Simulation summary

compound, space group, method, remark, electron effective mass [m_0]
GeBi2S4, R-3m, r2SCAN meta-GGA, -, 0.24
CaMgS2, P4/mmm, DFT (PBEsol), -, 0.34
NiSiS3, C2/m, r2SCAN+rVV10, -, 0.71
Li4OCl2, I4/mmm, r2SCAN+D3(BJ)-ATM, -, 0.55
K2ThGeSeS3, Pm, r2SCAN meta-GGA, -, 0.86
bismuth chromite, R-3c, DFT (PBEsol), not the ground state, 0.55
Ca2La2CuAgP4, Cm, HSE12, doubtful, 0.57
ZnTiN2, P3m1, DFT (PBEsol), -, 1.47
CsLiMgTe2, I-4m2, SCAN+rVV10, -, 0.38
Li2ScBiTe4, P2/m, rMS-RPBEl, doubtful, 0.67
PNO2F6, Cmmm, PBEsol+D3, doubtful: it relaxed to a cell whose proportions differ from the given one's by over 8%, 8.89
HfZrTi2Ni4Ge4, Pm, r2SCAN+rVV10, doubtful, 0.80